{"compound": "fcc Cu Σ5(210)[001] symmetric tilt grain boundary with substitutional Mg", "system": "coverage of 1 Mg per 0.14 nm² of grain boundary, loaded in tension perpendicular to the boundary at 0 K without Poisson contraction, 30-site bicrystal supercell with a smallest lateral dimension of 3.6 Å and boundaries separated by 12 Å, strain referenced to the pristine bicrystal's length", "method": "r²SCAN", "Cu–Cu separation of the most stretched neighbour pair at the critical strain (peak stress) [angstrom]": 3.64, "largest empty-sphere radius at the maximum stress, measured to nuclear centres [angstrom]": 2.4, "largest lateral slip between neighbouring atoms at the highest stress [angstrom]": 0.1}